{"compound": "amorphous InGaZnO4", "system": "O atom (neighbours Ga at 1.88 Å (which has 5 O), Zn at 1.92 Å (4 O), Zn at 1.95 Å (4 O); 3.46 Å from the defect) at an O vacancy (charge +1; the missing O was bonded to 1 Ga and 2 Zn; nearest metals Zn at 1.8 Å, Zn at 2.6 Å, Ga at 3.5 Å, Zn at 3.6 Å and Zn at 3.6 Å)", "method": "LAK on r²SCAN geometries", "remark": "a learned potential made the glass; it may ionize in a larger cell; this form is never the stable one in HSE06", "spin-up minus spin-down s-electron count in the atomic PAW sphere [electrons]": 0.009, "p component of the local spin magnetization in the PAW sphere [electrons]": 0.074}